The Ru_{Ti} defect in rutile titanium(IV) oxide (P4₂/mnm, No. 136) (charge +1, spin 3/2, about D2h symmetry, nucleus: O with 3 Ti at 1.94 to 1.99 Å, 4.57 Å from the atom with the most spin, mean of 8 alike) was studied in r2SCAN on HSE06 geometries, where its ∫(ρ↑ − ρ↓) dV over the atom's Voronoi cell equals 0.004 electrons.
SiH2I2 adsorbed on Co/Si-terminated CoSi(100) precovered with 3.4 CH2CHCH2 per nm² (1.17 nm² cell) was studied in rev-vdW-DF2 (remark: this method missed its lab check on clean surfaces; the layer rearranges into a higher form than its reference, and a lower one may exist; it may split as it lands), where its energy of adsorption (negative = exothermic) equals -1.50 eV.
Within r2SCAN on r2SCAN+rVV10 geometries, a Ru atom (bonded to 10 C, and to Al of the surface) of intact adsorbed RuCp2 on bare a-Al₂O₃ (surface coverage 0.90 nm⁻²) (remark: one small patch, and a learned potential made the glass; a bond of the surface opens) is found to have a Ru Bader charge (ground state) of 0.36 e, a Ru Bader charge (core-hole state, incl. hole charge) of 0.18 e and an adsorbate Bader electron gain in the core-hole state (overstates charge transfer) of 0.12.
Within LAK on r2SCAN geometries, an O atom (bonded to 3 In; 3.41 Å from the defect) at an O vacancy (charge +2; the missing O was bonded to 2 Ga; nearest metals Ga at 2.2 Å, Ga at 2.7 Å, Ga at 2.9 Å, In at 3.4 Å and In at 3.5 Å) in amorphous In-Ga oxide (In:Ga = 1:2) (remark: such values missed their lab check; a learned potential made the glass) is found to have a nuclear quadrupole coupling constant C_Q of ¹⁷O of 4.33 MHz.
A substitutional vanadium impurity at the magnesium site in normal spinel magnesium aluminium oxide was studied in G0W0@r2SCAN + r2SCAN relaxation energies (remark: less sure for a partly filled d or f shell; an unsure finite-size correction; the host's gap may be too narrow; not converged with the cell's size; not checked against measurements), where its (3+/2+) defect level above the top of the valence band equals 2.22 eV.
Within DFT-HSE06, an O vacancy with 2 N in place of 2 O beside it near the interface of orthorhombic HfO2(100) on amorphous SiO2 (orthorhombic HfO₂ side, distance to interface 1 = 0.7 Å) (remark: one site in one model; involves a charge at which two N have bonded as N2 or its anion) is found to have a total spin magnetization in charge state +5 of 1 μB and a largest local magnetic moment by Hirshfeld analysis, on N, charge state +5 of 0.38 μB.
Within G0W0@ωB97X-D3(BJ)//ωB97X-D3(BJ), gaseous Ga(NCO) (name: (isocyanato)gallium) (remark: not checked against measurements) is found to have an E_B of occupied level 8 (numbered from the HOMO, degenerate levels grouped) of 33.3 eV.
Within LAK on r2SCAN geometries, a Ga atom (neighbours O at 1.83, 1.84 and 1.84 Å; H at 1.63 Å; nearest metal Zn at 3.10 Å; 1.63 Å from the defect) at an O vacancy holding one H (charge +1; as H on metal; the missing O was bonded to 2 Ga and 1 Zn; nearest metals Ga at 1.8 Å, Zn at 2.2 Å, Ga at 2.9 Å, Zn at 3.1 Å and Zn at 3.2 Å) in amorphous InGaZnO_x (In/Ga/Zn molar ratio 1/1/2) (remark: such values missed their lab check; a learned potential made the glass; includes a lasting rearrangement of the glass) is found to have a ⁷¹Ga C_Q of 6.3 MHz and a η_Q of 0.20.
Within HISS, a C dangling bond (backed by three Si, a C adatom over a second-layer C) with added Cl near the interface of SiO2 on the polar faces of 4H-SiC (depth 0.4 Å in a-SiO₂ from interface 1, on Si-face 4H-SiC (0001)) (remark: one site in one model; shallow levels aren't counted; a lower structure may be missing; the passivant also bonds to other atoms; the defect moves or rebonds away from this site) is found to have a trap charge state in equilibrium with E_F at E_v of 4H-SiC of 2 e and a lowest-formation-energy charge state at the 4H-SiC conduction band minimum of 0.00 e.
Within HISS, the Nᵢ defect in zinc-blende gallium monoarsenide (total magnetization (μB): 0 for q = +1, 1 for q = 0, metastable minimum for q = +1) (remark: this method missed its lab check) is found to have a (+/0) defect level above the top of the valence band of 0.03 eV and a (+/0) defect level below the bottom of the conduction band of 1.69 eV.
gaseous CoCp(CO)(CNMe) (name: carbonyl(cyclopentadienyl)(methyl isocyanide)cobalt) was studied in binary-encounter-Bethe (BEB) theory on G0W0 levels//ωB97X-D3(BJ) (remark: not checked against measurements), where its σ_ion (total, electron impact, 50 eV) equals 24.6 Å², its σ_ion (total, electron impact, 70 eV) equals 26.5 Å², its σ_ion (total, electron impact, 100 eV) equals 26.5 Å², its σ_ion (total, electron impact, 200 eV) equals 22.1 Å², its σ_ion (total, electron impact, 500 eV) equals 13.7 Å² and its σ_ion (total, electron impact, 1000 eV) equals 8.51 Å².
Within rev-vdW-DF2, the band of the antisymmetric Ge-Si stretch of SiH bonded to two Ge and Si (mixed with the motion of the slab's own bonds; one mode per cell) at the reacting site after the step SiH2* → SiH* + H* (bridging neighbouring atoms of two dimers in one row (Ge and Ge)) on Si(001)-2×1 with the top layer replaced by Ge, clean elsewhere (2.4 nm² surface cell) (remark: the product may have lower forms) is found to have a harmonic vibrational frequency of 324 cm⁻¹.
Within DFT-r2SCAN, Pd migration by the vacancy mechanism in RuTi (Pm-3m) (on Ti's site, paired with a vacancy of Ti, rich limits set by the pure elements or spontaneous vacancies, ignoring other compounds) (remark: this method missed its lab check; may not be converged with the cell's size; an upper bound; diffusion in real samples may be far faster) is found to have a Ru-rich activation energy for diffusion via equilibrium vacancies of 4.99 eV and a Ti-rich activation energy for diffusion via equilibrium vacancies of 6.69 eV.
Within r2SCAN on HSE06 geometries, Y_{Zr}-C_{O} in m-zirconium(IV) oxide (charge +2, spin 1/2, on the O site with 3 Zr at a mean 2.09 Å, about C1 symmetry, nucleus: Zr with 6 O at 2.04 to 2.32 Å and 1 C at 2.54 Å, 2.54 Å from the atom with the most spin) (remark: the isotropic part is numerically unsure by about 3 MHz; the isotropic part lacks core polarization; in a test radical the isotropic part was over 25% off the all-electron value) is found to have a ⁹¹Zr Fermi contact term A_iso of -36.0 MHz.
Within r2SCAN with HSE06 band edges, the Sr_{Zr} defect in hafnium zirconate (P2₁, No. 4) (ordered alloy) (remark: the carriers may be the host's own; a charge may not be stable; the host's gap may be too narrow; the carriers probably lie mostly on the host's atoms) is found to have a (2+/0) defect level above the top of the valence band of 0.61 eV and a (2+/0) defect level below the bottom of the conduction band of 5.09 eV.
Within r2SCAN+rVV10, the etch step *In + *PH2 + HBr(g) → *In-Br + PH3(g) (HBr turning PH2 into PH3; once the site has reacted with 2 HBr) on bare InP(110) (1.47 nm² cell) (remark: not checked against measurements; a lower path may exist; the reference surface relaxed to a lower form) is found to have an intrinsic activation energy (relative to the adsorbed reactant) of 0.16 eV, a TS energy relative to separated reactants of -0.20 eV and a reverse reaction barrier with the products still adsorbed of 1.64 eV.
Within r2SCAN+rVV10, SiH₂I₂ on the bare GaN(101̄0) surface (coverage 1.01 per nm², reacted: split into SiH2I (on Ga and N) and I (on Ga), 1 I-Si bond opened) (remark: not checked against measurements; other products may be lower) is found to have a reactive adsorption energy from the gas (negative if exothermic) of -3.57 eV.
Within rev-vdW-DF2, the band of the bend of OH bonded to Ga and In (mixed with the bend of NH bonded to C and Si; the lower in wavenumber of 2 such; one mode per cell) at the reacting site before the step O-H* + O-SiH2(NHtBu)* → (O)2SiH2* + tBuNH2 (earlier: SiH2(NHtBu)2 binds at O-H and loses NHtBu as tBuNH2) on amorphous InGaZnO₄ surface with 6.9 OH groups per nm² (1.2 nm² surface cell) (remark: such values missed their lab check in r2SCAN+rVV10; one small patch, and a learned potential made the glass) is found to have a harmonic vibrational frequency of 669 cm⁻¹.
Within r2SCAN ΔSCF on r2SCAN+rVV10 geometries, a Hf atom (bonded to 3 N and 5 C) of intact adsorbed HfCp(NMe2)3 on bare Al(111) (coverage 0.91 per nm²) (remark: its lab check passed, but had no case like this; its calibration, in a metal, may not carry over; the hole is probably overscreened in this small cell; a charge-transfer final state, so the main line may lie higher; less sure for a transition metal in a compound) is found to have an E_B(Hf 4f7/2) (E_F = 0, calibrated to one experimental line) of 16.55 eV.
the reaction HI* → H* + I* on Ru(0001) precovered with 1.9 chd per nm² (1.59 nm² cell, chd: 1,3-cyclohexadiene) was studied in r2SCAN+rVV10//rev-vdW-DF2 (remark: the same calculation in rev-vdW-DF2 missed its lab check on clean surfaces' barriers; the clean surface's value is doubtful; the saddle is mainly another motion than the bond's breaking; the clean surface's cell may differ in width), where its ΔΔE_TS (covered − clean, each vs. gas phase) equals 0.20 eV.
Within rev-vdW-DF2, Zn(C₂H₅)₂ on Ir(111) with 4.8 preadsorbed C₂H₅ per nm² (supercell area of 1.03 nm²) (remark: it may split as it lands) is found to have a smallest bond length between Zn of the adsorbate and Ir of the surface of 2.57 Å, a length of the longest Zn-C bond within the adsorbed species of 2.09 Å and a r_max(C–C), adsorbate-internal bonds of 1.52 Å.
CF₃C(O)CHC(CF₂)OH adsorbate on Al/Cu-terminated η2-CuAl(001) slab (axes b < c < a) was studied in rev-vdW-DF2 (remark: some starts fell apart, so it may be short-lived), where its smallest bond length between O of the adsorbate and Al of the surface equals 1.86 Å, its smallest bond length between C of the adsorbate and Al of the surface equals 2.10 Å, its length of the longest O-C bond within the adsorbed species equals 1.50 Å, its r_max(C–C), adsorbate-internal bonds equals 1.54 Å and its length of the longest C-F bond within the adsorbed species equals 1.41 Å.
Within LAK on r2SCAN geometries, an O atom (bonded to 2 In and 2 Zn; 3.25 Å from the defect) at an O vacancy (charge +2; the missing O was bonded to 1 In and 2 Zn; nearest metals Zn at 2.0 Å, In at 2.1 Å, Zn at 2.4 Å, Zn at 3.4 Å and Zn at 3.4 Å) in amorphous In-Zn oxide (In:Zn = 1:1) (remark: such values missed their lab check; a learned potential made the glass; includes a lasting rearrangement of the glass) is found to have a nuclear quadrupole coupling constant C_Q of ¹⁷O of 0.87 MHz.
Within DD-r2SCAN + one-dimensional multiphonon theory with HSE06 coupling, Hᵢ-Zn_{Ga} in β-gallium sesquioxide (C2/m, No. 12) (Ga site, CN = 4 (O), d_avg = 1.84 Å, M = 1 μB (q = +1), 0 μB (q = 0)) (remark: the host also self-traps holes; from an extrapolated curve; such values missed their lab check badly, and real capture can be far faster) is found to have a σ_p (direct multiphonon, 300 K, q = 0) of 6.6e-15 cm².
MgZnO₂ (Pmc21) with 6.25% of the Zn sites occupied by Ce (1.3×10²¹ cm⁻³) (ordered alloy, periodically repeated neutral dopants, lattice constants fixed at the undoped r2SCAN values) was studied in DFT-r2SCAN (remark: not checked against measurements), where its average relative lattice constant change expected on relaxing the supercell equals 0.789 %, its Δa/a₀ on relaxing the cell equals 0.678 %, its relaxed-cell strain along b equals 1.103 %, its fractional change in the c lattice constant if the supercell were relaxed equals 0.586 %, its linear lattice dilation per unit dopant density equals 5.96 Å^3 and its calculated bandgap shift caused solely by the dopants' lattice strain equals -0.076 eV.
the reaction of H₂O₂ with AlF₂(H₂O)–OAl(OH)₂(H₂O) (model compound for Al₂O₃) in water that cleaves the Al–O linkage but not the reagent's O–O bond (3 additional explicit water molecules, 1 M etchant, pathway in which the metal first binds the incoming group) was studied in PBE0-D3(BJ)/SMD//B3LYP-D4 (remark: this method missed its lab check; the change with temperature is unreliable; the metal has fewer neighbors than in many solids, so may react far more easily than its film; the metal may hold too few waters; ωB97M-V's barriers on metals are below measured ones; forms with a further bridge, which can be much lower, were left out), where its common logarithm of the transition-state theory (TST) rate per bond per second in 1 molar etchant at 80 °C equals 3.4.
An O vacancy (4.4 Å into the monoclinic HfO2(010) from the electrode's outer plane; nearest its centre are Hf at 2.0 Å, Hf at 2.0 Å and Hf at 2.1 Å) in a stack of monoclinic HfO2(010) between TiN(001) electrodes was studied in PBEsol on r2SCAN geometries (remark: atoms' shifts narrowly missed their lab check; one small model of the interface; the stack has a lower, rebuilt form), where its Hf 4f ΔBE due to the defect (initial state, single atom, r = 3.5 Å from the defect centre) equals 0.01 eV, its O 1s ΔBE due to the defect (initial state, single atom, r = 3.7 Å from the defect centre) equals -0.04 eV and its O 1s ΔBE due to the defect (initial state, single atom, r = 3.8 Å from the defect centre) equals -0.04 eV.
A C atom (in C6H14O2Ti; bonded to 3 H and C; 2.4 Å above the adsorbate-free surface's top heavy atom; one of 2 alike) of the adsorbed product of the step O-H* + O-Ti(OiPr)3* → (O)2Ti(OiPr)2* + iPrOH (earlier: Ti(OiPr)4 binds at O-H and loses OiPr as iPrOH) on hydroxylated m-HfO₂(1̄11) with terminal and bridging OH coverages of 2.3 and 2.3 nm⁻² (surface coverage 0.76 nm⁻²) was studied in r2SCAN ΔSCF on r2SCAN+rVV10 geometries (remark: not checked against measurements; the product may have lower forms), where its core-level C 1s binding-energy shift (relative to C bonded to 3 H and C in gaseous Ti(OiPr)4) equals -0.74 eV, its initial-state part of the C 1s shift (relative to C bonded to 3 H and C in gaseous Ti(OiPr)4) equals 0.06 eV and its final-state (screening) part of the C 1s shift (relative to C bonded to 3 H and C in gaseous Ti(OiPr)4) equals -0.80 eV.
Within DFT-HSE06, the Cd_{Si} defect in alpha-quartz silicon(IV) oxide (charge +2, spin 2, about C2 symmetry, nucleus: Cd with 4 O at 2.12 to 2.13 Å, part of the defect, 2.12 Å from the atom with the most spin) (remark: a lower, rearranged state exists; the ground state is unsure) is found to have a ∫(ρ↑ − ρ↓) dV over the atom's Voronoi cell of 0.013 electrons, an integrated s spin density inside the atomic PAW sphere of -0.020 electrons, a p contribution to the site's PAW-sphere spin magnetisation of -0.022 electrons, an atomic d spin population ρ_d (PAW sphere) of 0.040 electrons and a f-orbital spin population in the atom's PAW sphere of 0.004 electrons.
Ce-doped wurtzite Zn₀.₆₇Mg₀.₃₃O with Ce on 2.08% of cation sites and charge-compensating vacancies on 2.08% of cation sites (stress-free, single Zn₃₀Mg₁₆CeO₄₈ special quasirandom structure, collective polarization reversal through the hexagonal-BN-like intermediate) was studied in DFT-PBEsol (remark: not checked against measurements), where its energy of the polarization-reversed state with respect to the starting state, for a fixed dopant arrangement equals 0.5 meV per formula unit and its P_s along c (ΔP/2) equals 85.6 μC cm⁻².
an H atom in an interstitial position near the boundary between orthorhombic Hf₀.₅Zr₀.₅O₂(100) and amorphous Al₂O₃ (0.2 Å from interface 2 on the orthorhombic Hf₀.₅Zr₀.₅O₂ side, q = +1: bonded to 1 O, q = -1: bonded to 1 Al) was studied in TASK (remark: one site in one model; shallow levels aren't counted; its depth differs with its charge), where its lowest-energy charge state with the Fermi level at the valence-band maximum of orthorhombic Hf₀.₅Zr₀.₅O₂ equals 1 e and its preferred charge state with E_F at the bottom of the conduction band of orthorhombic Hf₀.₅Zr₀.₅O₂ equals -1 e.
Within r2SCAN + one-dimensional multiphonon theory with HSE06 coupling, Va_{Al}-Ca_{Al} in wurtzite aluminium nitride (total magnetization (μB): 1 for q = -1, 2 for q = -2, metastable minimum for q = -2) (remark: the spin is unsure; a lower electronic state was found; the pair isn't bound at some charges; from an extrapolated curve; such values missed their lab check badly, and real capture can be far faster) is found to have an electron capture cross section by direct multiphonon emission at 300 K for the defect in charge state -1 of 3.2e-16 cm².